Computed values

With rev-vdW-DF2, we obtain for AlH(EtCp) adsorbed on Al-terminated RuAl(100) (remark: this method missed its lab check) an E_form (ref. Al(s), CH4(g), H2(g)) of 6.05 eV. Calculations on the reaction O-H* + Hf(NMe2)4 → O-Hf(NMe2)3* + HNMe2 (Hf(NMe2)4 = tetrakis(dimethylamido)hafnium) on hydroxylated monoclinic HfO2(-111), with 2.3 terminal OH and 2.3 bridging OH per nm² (1.31 nm² cell, gas at 10 Pa) with transition-state theory on optB88-vdW//r2SCAN+rVV10 (remark: r2SCAN+rVV10 missed its lab check on sticking probabilities) yield a kB T² d ln k/dT for the reaction from the adsorbed state at 250 °C of 0.22 eV, a log k (base 10, k in s⁻¹) for the surface reaction from the adsorbed state at 250 °C of 10.6, a log10 of the backward rate constant (s⁻¹) at 250 °C of 10.5 and a lg of the reactive collision probability at the surface at 250 °C of 0.0. With PBE0-D3(BJ)//ωB97X-D3(BJ) (ωB97X-V for some structures), we obtain for the gas-phase reaction MoO2Br2 + Si(NH2)4 → MoO(OSi(NH2)3)(NH2)Br2 (second reactant: a molecular model of an amino group; surface modeled: silicon nitride) (remark: not checked against measurements; the new group bends back onto the metal, which a surface may not allow) a heat of reaction ΔH at 298 K of -66.4 kJ mol⁻¹. With rev-vdW-DF2, we obtain for the reaction CHOH* → CH* + OH* on Ru(10-15) (remark: this method missed its lab check) an energy barrier for the surface reaction from the adsorbed initial state of 0.48 eV. Calculations on the gas-phase dissociation MoCp(OH)2 → MoCp(OH) + OH with ωB97M-V//ωB97X-D3(BJ) (remark: not checked against measurements; a ground state's spin is unsure) yield a BDE(0 K) of 3.77 eV. Calculations on gaseous Al(OAc) (name: (acetato)aluminium) with ωB97X-D3(BJ) yield a minimum Al–O distance between central atom and ligand of 2.001 Å, a longest Al–O distance from the central atom to a ligand of 2.006 Å and an O-Al-O bond angle of 66 °. With HISS, we obtain for three-coordinated Si defect (2 × Si, 1 × O neighbors) near the interface of Si(001) with HfO2 (0.4 Å into the Si from interface 1, the upper (001) face of Si against HfO2, total charge 0, reaction: Si• + H2O → Si-OH + H) (remark: one path at one site in one model; the released atom ends up bonded, not free; an end point may not be fully relaxed; the path dips below its start; not checked against measurements) a reaction energy (negative = exothermic) of -0.26 eV. With HISS, we obtain for H_i near the a-SiO2/a-InGaZnO4 interface (distance to interface 1 = 5.3 Å, in a-InGaZnO4, CN(O) = 1 at q = +1, CN(Ga) = 1 at q = -1) (remark: one site in one model; shallow levels aren't counted) a lowest-formation-energy charge state across the whole amorphous InGaZnO4 band gap of 1 e. Calculations on a Ga atom (with a share of the trapped electrons; neighbours O at 1.88, 1.91 and 2.11 Å; nearest metal Ga at 2.44 Å; 1.47 Å from the defect) at an O vacancy (charge 0; the missing O was bonded to 3 Ga; nearest metals Ga at 1.5 Å, Ga at 1.8 Å, Ga at 2.1 Å, Ga at 3.2 Å and Ga at 3.5 Å) in indium gallium oxide (amorphous, 1 In per 5 Ga) with HSE06 ΔSCF on r2SCAN geometries (remark: not checked against measurements; a learned potential made the glass) yield a Ga 2p core-level binding energy shift relative to the Ga average in the defect-free film of -0.38 eV. Calculations on an ordered monolayer of the phosphonic acid C12H27O3P (R-PO(OH)2 → RPO3* + H2, R = dodecyl) on pristine (110) facet of Ta (2-molecule cell, 5.21 molecules/nm²) with rev-vdW-DF2 (remark: this kind of calculation missed its lab check; such changes were mostly too negative) yield a coating-induced work function change of -2.95 eV. With CCSD(T)//PBE0-D3(BJ), we obtain for the gas-phase reaction PCl2(OtBu) → PCl2 + OtBu (remark: not checked against measurements) a bond-breaking enthalpy at 298 K of 361.6 kJ mol⁻¹. With r2SCAN ΔSCF on r2SCAN+rVV10 geometries, we obtain for a C atom (in C4H12NSi; bonded to 3 H and N; one of 2 alike) of reacted SiMe2(NMe2)2 (split into C4H12NSi (on Al and N) and C2H6N (on Al)) on clean AlN(10-10) (coverage 1.08 × 10¹⁴ cm⁻²) (remark: not checked against measurements; other products may be lower) a C 1s XPS chemical shift vs. C bonded to 3 H and one N in gas-phase BDMADMS of -0.07 eV, an initial-state C 1s CLS (ref.: C bonded to 3 H and N in gas-phase BDMADMS) of 1.24 eV and a final-state screening contribution to the C 1s core-level shift vs C bound to 3 H and one N in gaseous bis(dimethylamino)dimethylsilane of -1.31 eV.